Computed values

* HfSnO4 (Cmmm): DFT-PBEsol lowest optical phonon at the zone centre (negative if imaginary) 119.2 cm⁻¹, mean lattice thermal conductivity at 300 K 30.73 W/(m K), mean lattice thermal conductivity at 300 K with a single isotope of each element 31.29 W/(m K)
* ordered Cd₀.₅Mg₀.₅S₀.₅Se₀.₅ (No. 160), -1.5% biaxial strain in the (0001) plane: DFT-r2SCAN static permittivity 8
* CaZrRhAl (No. 216): DFT-r2SCAN calculated smallest direct gap 1.361 eV
* PtNiGeSi (Pmm2), at 2.5 GPa: DFT-r2SCAN density of states within about 0.2 eV of the Fermi level 0.220 states/eV per atom, mean Fermi velocity 6.595 10⁵ m/s
* In₂B₄P₃Sb₃ (No. 156): DFT-HSE06 volume 19 Å³ per atom
* YInGa₂N₄ (No. 82), -2.4% biaxial strain in the (001) plane: DFT-r2SCAN volume 14 Å³ per atom
* HfTiMoCo (No. 99): r2SCAN+rVV10 density of states within about 0.2 eV of the Fermi level 0.818 states/eV per atom, mean Fermi velocity 3.879 10⁵ m/s, spin polarisation near the Fermi level -1.14 %, largest spin moment on one atom 1.212 μB
* V4MoAl (P4/mmm), at 6 GPa: DFT-r2SCAN lowest optical phonon at the zone centre (negative if imaginary) 102.5 cm⁻¹